Computed values

With r2SCAN, we obtain for cubic Ti7Te (Fm-3m) (at 9 GPa) a D(E) averaged from about 0.2 eV below to about 0.2 eV above E_F of 1.185 states/eV per atom.